GGA-PBEsol gives AlCu₂Pt(100) in No. 119 (3.7 Å film) (remark: doubtful) a density of states within about 0.2 eV of the Fermi energy of 0.431 states/eV per atom.
r²SCAN gives a 2D slab of Hf₃Se₈Te₂Ti₂ in No. 8 (1 layer) a density of states within about 0.2 eV of the Fermi energy of 0.227 states/eV per atom.
GGA-PBEsol predicts that the (11-20) surface of La2GaTe in R-3m (8.6 Å film) has a density of states within about 0.2 eV of the Fermi energy of 0.807 states/eV per atom.
HSE predicts that Cu₃Pd(100) in No. 139 (7.4 Å film) has a density of states within about 0.2 eV of the Fermi energy of 0.230 states/eV per atom.
r²SCAN+rVV10 predicts that the (110) surface of Sr3Pd2As3 in Cmcm (8.1 Å film) has a density of states within about 0.2 eV of the Fermi energy of 0.561 states/eV per atom.
GGA-PBEsol predicts that BiIn₂Ti₅(100) in No. 139 (6.3 Å film) has a density of states within about 0.2 eV of the Fermi energy of 1.298 states/eV per atom.
DFT-LDA gives Ag₄HfSc in No. 123 a density of states within about 0.2 eV of the Fermi energy of 0.489 states/eV per atom.
EV93 gives CoFeNi₂(11-20) in No. 164 (3.7 Å film) a density of states within about 0.2 eV of the Fermi energy of 1.310 states/eV per atom, an electron spin polarization in an energy window around EF of -76.62 % and a largest local spin magnetic moment μ_spin of 2.976 Bohr magnetons.
GGA-PBEsol gives As₂FeRhSr(100) in No. 119 (7.9 Å film) (remark: doubtful) a density of states within about 0.2 eV of the Fermi energy of 0.516 states/eV per atom, an electron spin polarization in an energy window around EF of -0.32 % and a largest local spin magnetic moment μ_spin of 2.001 Bohr magnetons.
HISS gives MgPd₄Sn₂Y in No. 166 a density of states within about 0.2 eV of the Fermi energy of 0.322 states/eV per atom.
HSEsol predicts that Al₆CuLa₂Si₄(10-11) in No. 166 (3.6 Å film) has a density of states within about 0.2 eV of the Fermi energy of 0.339 states/eV per atom.
MS1 predicts that a (110) slab of Ga₂In₃Mg₄ (about 8 Å thick (on the ordered crystal's own axes), with Al for the outermost In) has a density of states within about 0.2 eV of the Fermi energy of 0.311 states/eV per atom.
DFT-LDA gives Pt₃S₂Se₂Te₂(010) in No. 8 (7.7 Å film) a density of states within about 0.2 eV of the Fermi energy of 0.424 states/eV per atom.
GGA-PBEsol gives a (10-10) film of Ti4Nb3Pt2 (about 8 Å thick (on the ordered crystal's own axes), with Au for the outermost Pt) a density of states within about 0.2 eV of the Fermi energy of 1.124 states/eV per atom.
WC predicts that AlMn(101) in No. 123 (12.8 Å film) has a density of states within about 0.2 eV of the Fermi energy of 0.683 states/eV per atom, an electron spin polarization in an energy window around EF of -38.97 % and a largest local spin magnetic moment μ_spin of 2.716 Bohr magnetons.
GGA-PBEsol predicts that the (11-20) surface of Ti6GaN in R-3 (7.7 Å film) has a density of states within about 0.2 eV of the Fermi energy of 1.319 states/eV per atom.
r²SCAN predicts that the (110) surface of CoPt4Pd in P4/mmm (7.7 Å film) has a density of states within about 0.2 eV of the Fermi energy of 1.049 states/eV per atom, an electron spin polarization in an energy window around EF of -21.03 % and a largest local spin magnetic moment μ_spin of 2.294 Bohr magnetons.
SOGGA predicts that AsNi₂(111) in No. 225 (9.3 Å film) has a density of states within about 0.2 eV of the Fermi energy of 0.797 states/eV per atom.
HSE predicts that a (001) slab of Ni₃Rh₂ (about 13 Å thick ({110} on the underlying cubic axes), with Co for the outermost Ni) has a density of states within about 0.2 eV of the Fermi energy of 0.377 states/eV per atom, an electron spin polarization in an energy window around EF of -32.99 % and a largest local spin magnetic moment μ_spin of 2.297 Bohr magnetons.
vdW-DF3-opt2 gives AuGe₂In₃Sr₃(10-10) in No. 189 (6.5 Å film) a density of states within about 0.2 eV of the Fermi energy of 1.026 states/eV per atom.
DFT-LDA predicts that CMg₂NTi₄(11-20) in No. 164 (7.6 Å film) has a density of states within about 0.2 eV of the Fermi energy of 0.937 states/eV per atom.
GGA-PBEsol predicts that Au₂Cu₃Pt₂(010) in No. 2 (10.7 Å film) has a density of states within about 0.2 eV of the Fermi energy of 0.458 states/eV per atom.
GGA-PBEsol gives the (11-20) surface of delta-Al3Ni2 in P-3m1 (4.0 Å film) a density of states within about 0.2 eV of the Fermi energy of 0.718 states/eV per atom.
v2-sregTM gives GeNdSc in No. 139 a density of states within about 0.2 eV of the Fermi energy of 1.143 states/eV per atom, an electron spin polarization in an energy window around EF of 67.67 % and a largest local spin magnetic moment μ_spin of 3.113 Bohr magnetons.
HSE gives Co₂IrRh in No. 119 a density of states within about 0.2 eV of the Fermi energy of 0.635 states/eV per atom, an electron spin polarization in an energy window around EF of 5.80 % and a largest local spin magnetic moment μ_spin of 2.276 Bohr magnetons.
GGA-PBEsol predicts that GeLaORh(100) in No. 129 (10.3 Å film) has a density of states within about 0.2 eV of the Fermi energy of 0.282 states/eV per atom.
DFT-LDA predicts that the (10-11) surface of α-Ti in P63/mmc (15.4 Å film) has a density of states within about 0.2 eV of the Fermi energy of 1.568 states/eV per atom.
r²SCAN predicts that Ir₂Rh(0001) in No. 164 (13.2 Å film) has a density of states within about 0.2 eV of the Fermi energy of 1.214 states/eV per atom.
vdW-DF-cx gives RuSc₂Sn(110) in No. 123 (6.8 Å film) (remark: doubtful) a density of states within about 0.2 eV of the Fermi energy of 0.789 states/eV per atom.
HSEsol predicts that the (100) surface of Zr4Ru in I4/m (11.7 Å film) has a density of states within about 0.2 eV of the Fermi energy of 0.840 states/eV per atom.
r²SCAN+SOC predicts that CsF₆Pt(11-20) in No. 166 (12.0 Å film) has a density of states within about 0.2 eV of the Fermi energy of 0.701 states/eV per atom.
SOGGA gives AgF₃(001) in No. 62 (8.4 Å film) a density of states within about 0.2 eV of the Fermi energy of 0.353 states/eV per atom.